DFT results

AgCu$_{2}$Sn (space group Pmmn, #59)
functional: PET-MAD-S 1.6 (machine-learned potential)
volume: 15.7 A^3/atom

Cu$_{5}$Ni (space group C2/m, #12)
functional: r2SCAN
volume: 11.3 A^3/atom